Computed values

r²SCAN run on ordered AlSb0.125As0.875 in #216 (remark: signs depend on the cell's orientation) finished: second-harmonic coefficient (d14) = -30.1 pm/V
r²SCAN run on Ag2ScAlTe4 in I-4 (remark: signs depend on the cell's orientation) finished: second-harmonic coefficient (d14) = 79.9 pm/V, second-harmonic coefficient (d31) = -5.75 pm/V
r²SCAN run on YInWO6 in P42nm (remark: signs depend on the cell's orientation) finished: second-harmonic coefficient (d31) = -3.34 pm/V, second-harmonic coefficient (d33) = -1.55 pm/V
r²SCAN run on Cd3SeS2 in #43 (remark: signs depend on the cell's orientation) finished: second-harmonic coefficient (d32) = 19.6 pm/V, second-harmonic coefficient (d31) = -19.5 pm/V, second-harmonic coefficient (d33) = -0.01 pm/V
r²SCAN run on SnHgK2Se4 in #121 (remark: signs depend on the cell's orientation) finished: second-harmonic coefficient (d14) = -17.0 pm/V
r²SCAN run on ordered Mg0.25Cd0.25Zn0.5Te in #121 (remark: signs depend on the cell's orientation) finished: second-harmonic coefficient (d14) = 39.2 pm/V
r²SCAN run on GaNaCl4 in #19 (remark: signs depend on the cell's orientation) finished: second-harmonic coefficient (d14) = 0.17 pm/V
r²SCAN run on ZnGeO3 in Amm2 (remark: signs depend on the cell's orientation) finished: second-harmonic coefficient (d32) = 2.31 pm/V, second-harmonic coefficient (d33) = -1.80 pm/V, second-harmonic coefficient (d31) = 1.17 pm/V
r²SCAN run on Al4ZnCa3O10 in #29 (remark: signs depend on the cell's orientation) finished: second-harmonic coefficient (d32) = 0.08 pm/V, second-harmonic coefficient (d31) = 0.03 pm/V, second-harmonic coefficient (d33) = -0.02 pm/V
r²SCAN run on Ga4CdAs4Se in #160 (remark: signs depend on the cell's orientation) finished: second-harmonic coefficient (d33) = 136 pm/V, second-harmonic coefficient (d22) = -104 pm/V, second-harmonic coefficient (d31) = -73.9 pm/V
r²SCAN run on RuBi12O20 in #197 (remark: signs depend on the cell's orientation) finished: second-harmonic coefficient (d14) = -21.4 pm/V
r²SCAN run on ordered Hg0.25Zn0.75Te in #31 (remark: signs depend on the cell's orientation) finished: second-harmonic coefficient (d33) = 103 pm/V, second-harmonic coefficient (d31) = -42.0 pm/V, second-harmonic coefficient (d32) = -38.9 pm/V
r²SCAN run on wurtzite LaN in #186 (remark: signs depend on the cell's orientation) finished: second-harmonic coefficient (d33) = 34.7 pm/V, second-harmonic coefficient (d31) = -13.9 pm/V
r²SCAN run on GaAsO3 in Cm (remark: signs depend on the cell's orientation) finished: second-harmonic coefficient (d33) = -4.81 pm/V, second-harmonic coefficient (d11) = 3.52 pm/V, second-harmonic coefficient (d12) = 2.32 pm/V, second-harmonic coefficient (d13) = 0.72 pm/V, second-harmonic coefficient (d31) = -0.53 pm/V, second-harmonic coefficient (d32) = 0.00 pm/V
r²SCAN run on GeF2 in P212121 (remark: signs depend on the cell's orientation) finished: second-harmonic coefficient (d14) = -0.24 pm/V
r²SCAN run on In4Ba3O9 in #155 (remark: signs depend on the cell's orientation) finished: second-harmonic coefficient (d11) = -0.42 pm/V